DFT results

ωB97M-V/SMD//B3LYP-D4 with 12 explicit outer waters predicts that [Ge(C2O4)(OH)3(H2O)]⁻ dissolved in water (octahedral, singlet, ligand bound by 2 carboxyl O; ligand, in any protonation state: oxalate) has a sum of IAO charges on the outer-shell water molecules of -0.15 e.
HSE06-D3(BJ)//r2SCAN+rVV10 predicts that the reaction O-Hf(NEtMe)3* + glycol → O-Hf(NEtMe)2(OCH2CH2OH)* + HNEtMe (co-reactant's ligand exchange; following O-H* + Hf(NEtMe)4 → O-Hf(NEtMe)3* + HNEtMe; the grafted Hf is bonded to one O and one OH of the surface) on hydroxylated (101) surface of α-cristobalite SiO2, 4.9 OH nm⁻², all single silanols (1.63 nm² surface cell) (remark: not checked against measurements) has an adsorption energy of the reactant before it reacts (negative values mean binding) of -0.99 eV, an E_rxn (separated products vs. separated reactants) of -0.87 eV, a ΔE_rxn from the separated reactants to the separated products, at the most favourable site found of -1.27 eV, a pre-desorption reaction energy, from separated reactants to adsorbed products of -1.81 eV and an energy needed to release the adsorbed product into the gas phase of 0.94 eV.
DFT-PBEsol predicts that Nb_Al in L12 ScAl3 (Pm-3m) (remark: not checked against measurements) has a relaxation volume of 6.9 Å3, a lower bound over defect orientations of the formation energy change per unit tensile biaxial strain in the (001) plane of -85 meV/%, a (dE_f/dε_∥)_max over orientations, (001) biaxial strain, tension positive of -15 meV/%, a strain derivative of the defect formation energy for uniaxial stress along [100] (tensile strain positive), minimum over defect orientations of -64 meV/% and a strain sensitivity of the defect formation energy under [100] uniaxial tensile stress, signed maximum over orientations of -6 meV/%.
r2SCAN+rVV10 predicts that Li-site Nb at the (11-20) 180° domain boundary in R3c LiNbO3 (Y wall, defect charged +4, at (0.25, 0.25, 0.25) of the rhombohedral cell of the unpolarized parent, 82 Å² of wall for each defect) (remark: not checked against measurements) has a total barrier to moving the same area of domain wall with no defect present of 0.212 eV.
r2SCAN+rVV10 gives a 5-layer stack of WSe2 in AbA BcB CbC BaB AcA stacking (site order: bottom to top, uppercase = anion) an interplanar spacing across the van der Waals gap between layers 1 and 2 from the bottom of 3.279 Å, an interplanar spacing across the van der Waals gap between layers 2 and 3 from the bottom of 3.258 Å, an interplanar spacing across the van der Waals gap between layers 3 and 4 from the bottom of 3.272 Å and an interplanar spacing across the van der Waals gap between layers 4 and 5 from the bottom of 3.279 Å.
CCSD(T)//ωB97X-D3(BJ) gives the gas-phase EI fragmentation MoH2Cl3 + e⁻ → [MoHCl3]⁺ + H + 2e⁻ (remark: not checked against measurements) a thermochemical reaction threshold ΔE(0 K) of 10.80 eV.
HISS predicts that Cl on O's site in amorphous In-Ga-Zn oxide (In:Ga:Zn = 1:3:6) (at an O site originally bonded to Ga at 1.83 Å, Zn at 1.94 Å, Zn at 1.94 Å, Zn at 2.40 Å, Fermi level at the conduction band minimum, against ½Cl2 and ½O2) (remark: a learned potential made the glass; not checked against measurements; one site in one model; includes a lasting rearrangement of the glass) has an energy of formation for charge state -1 of 3.71 eV.
PBEsol on rescaled r2SCAN geometries predicts that a suspended (111)-oriented film, 1.1 nm in thickness, of Rh (Fm-3m) (5 atomic layers thick, [1-21] transport direction, T = 300 K) (remark: not checked against measurements; functionals differ widely on its moments) has a Sharvin conductance per unit width with EF shifted by -0.2 eV of 27.1 G₀/nm, a Sharvin conductance per unit width with EF shifted by -0.1 eV of 26.2 G₀/nm, a Sharvin conductance per unit width with EF shifted by +0.1 eV of 25.4 G₀/nm and a Sharvin conductance per unit width with EF shifted by +0.2 eV of 25.2 G₀/nm.
optB88-vdW//r2SCAN+rVV10 gives the reaction O-H* + HfCp2Cl2 → O-Hf(C5H5)Cl2* + CpH (HfCp2Cl2 = dichlorobis(cyclopentadienyl)hafnium) on amorphous WO3 slab with a surface OH density of 4.1 per nm², modeling the native oxide on tungsten (1.46 nm² supercell) (remark: r2SCAN+rVV10 missed its lab check on barriers; a lower path may exist; one patch of a glass that a learned potential made) an activation barrier relative to the adsorbed state of 1.27 eV and an ETS − E(separated reactants) of 0.10 eV.
HSE06//r2SCAN+rVV10 predicts that a single Si adatom on bare GaN(10-10) (remark: the same calculation in r2SCAN+rVV10 missed its lab check on barriers; the adatom is metastable, as it's lower once it enters or rearranges the surface) has an Ea for hopping along the fast-diffusion direction of 0.514 eV and a hopping diffusion barrier E_hop along the next-easiest direction after the easiest of 2.224 eV.
PBEsol on rescaled r2SCAN geometries gives RuSi (Pm-3m) (remark: not checked against measurements) a ballistic conductance per cross-sectional area of the bulk crystal for [110] transport at 300 K of 0.451 ×10¹⁵ S/m².
DFT-r2SCAN predicts that an O atom (bonded to 1 In, 1 Ga and 2 Zn at 1.95 to 2.48 Å) in amorphous phase of In-Ga-Zn-O with 1:1:2 cation stoichiometry (non-defective cell, melt-quench realization 6) (remark: such values missed their lab check; a learned potential made the glass) has a ¹⁷O NMR quadrupolar coupling parameter C_Q of -4.05 MHz and an asymmetry ηQ of the quadrupole coupling tensor of 0.42.
DFT-HSE06 gives interstitial H in amorphous In-Zn oxide (In:Zn = 2:1) (168-atom sample no. 2, Fermi level at the conduction band minimum, against ½H2) (remark: a learned potential made the glass; the activation energy is too high, to judge by measurements) a formation energy of the most stable site plus percolation barrier for migration, charge +1 of -0.31 eV.
PBEsol with a finer k-mesh on r2SCAN+rVV10 geometries predicts that a wurtzite Al0.67Sc0.33N(0001) capacitor with short-circuited Al(111) electrodes (thickness 10 cation planes, cation-ordered alloy (zigzag chains of the less abundant cation), fcc-Al strained in plane to the ferroelectric, atomically sharp interfaces, monodomain) (remark: the same calculation in HSE06 missed its lab check; an electrode reconstructed) has an electron SBH at the interface on the tail side of the polarization vector of 0.69 eV, an electron SBH at the interface on the head side of the polarization vector of 0.83 eV, a depth of the valence-band maximum below the electrode Fermi level (P away from the interface) of 2.16 eV and a p-type SBH (polarization into the interface) of 2.02 eV.
transition-state theory on r2SCAN+rVV10 gives the reaction O-H* + Hf(NMe2)4 → O-Hf(NMe2)3* + HNMe2 (Hf(NMe2)4 = tetrakis(dimethylamido)hafnium) at a full inhibitor layer of butanethiol (bound by BuSH + OH* → C4H9S* + H2O; 3.0 per nm²) on hydroxylated monoclinic ZrO2(-111), with 4.5 bridging OH per nm² (1.33 nm² cell, gas at 10 Pa) (remark: not checked against measurements; with estimated vibrations) a common logarithm of the net per-site reaction rate in s⁻¹ at 150 °C, competition from other reactions ignored of -11.8, a common logarithm of the net per-site reaction rate in s⁻¹ at 250 °C, competition from other reactions ignored of -11.2 and a common logarithm of the net per-site reaction rate in s⁻¹ at 350 °C, competition from other reactions ignored of -10.7.
r2SCAN+rVV10 predicts that the band of the scissor of SiH2 bonded to two Si (one mode per cell) at the reacting site before the step SiH2* → Si* + H2(g) (bridging the two atoms of one dimer (Si and Si)) on otherwise clean Si(001)-2×1 (2.4 nm² cell) (remark: not checked against measurements; this method's intensities are noisy on Si and Ge, and weak ones by twofold or more) has a per-cell infrared absorption intensity for light polarized normal to the surface of 53 km/mol.
DFT-r2SCAN predicts that wz-Al0.67Sc0.33N with a cation-site Y concentration of 16.7% ((0001) film, +2% biaxial strain, one Al24Sc16Y8N48 SQS) (remark: not checked against measurements) has an a-axis length of 3.472 Å and a lattice parameter c of 4.883 Å.
RPBE gives one layer of pseudomorphic Nb on Ta(110) (remark: the added element's arrangement is assumed) a work function of 4.38 eV.
transition-state theory on r2SCAN+rVV10 predicts that the reaction O-[C4H12NSi]* + MoO2Br2 → O-MoOBr2(O[C4H12NSi])* at a full inhibitor layer of bis(dimethylamino)dimethylsilane (bound by SiMe2(NMe2)2 + H* → SiC4H12N* + C2H7N; 1.8 per nm²) on amorphous Al2O3 film surface with an areal OH density of 7.2/nm² (1.11 nm² surface unit cell, gas-phase pressure of 10 Pa) (remark: not checked against measurements; from a constrained structure, not a true saddle; one patch of a glass that a learned potential made; the product can fall back, so it assumes a further step that takes 1 s; the slab has a lower form; with estimated vibrations) has a common logarithm of the net per-site reaction rate in s⁻¹ at 250 °C, competition from other reactions ignored of -11.9, a common logarithm of the net per-site reaction rate in s⁻¹ at 400 °C, competition from other reactions ignored of -9.4 and a common logarithm of the net per-site reaction rate in s⁻¹ at 550 °C, competition from other reactions ignored of -8.8.
r2SCAN+rVV10 gives MoO2Cl2 adsorbed on a full inhibitor layer of trimethoxy(propyl)silane (bound by Si(nPr)(OMe)3 → SiC5H13O2* + CH3O*; 1.3 per nm²) on clean (001) surface of C54-type TiSi2 (1.57 nm² supercell) (remark: not checked against measurements; includes a rearrangement of the surface; the slab has a lower form) a molecular adsorption energy, E(surface + molecule) − E(surface) − E(molecule) of -4.86 eV.
ωB97M-V without VV10//ωB97X-D3(BJ) gives gaseous IrCl2 (name: iridium dichloride) (remark: not checked against measurements) an average static electronic dipole polarizability of 10.2 Å3.
RPBE//rev-vdW-DF2 predicts that SiBr3I(ads) → SiBr3(ads) + I(ads) on Si-terminated tetragonal MoSi2(112) has a saddle-point energy with respect to the gaseous reactant of 0.72 eV.
rev-vdW-DF2//r2SCAN+rVV10 gives the reaction InCH3(g) → InCH3* (adsorption of a growth species) on clean 2×1 Si(001) with all top-layer sites occupied by arsenic (2.36 nm² surface cell) (remark: not checked against measurements) an adsorption energy E(surface + adsorbate) − E(surface) − E(free adsorbate) of -1.02 eV.
LDA on r2SCAN+rVV10 geometries gives the (100) 180° DW in polar Pca21-phase Hf0.75Ce0.25O2 (with the tetragonal pattern kept and the polar layers shifted by half a cell, cations ordered with one Ce in each 12-atom cell) (remark: not checked against measurements; the cell's two walls may interact) a γDW of 261.2 mJ/m² and a domain-wall migration barrier for a one-step shift of the whole wall, with O staying in its cation tetrahedron of 26.0 mJ/m².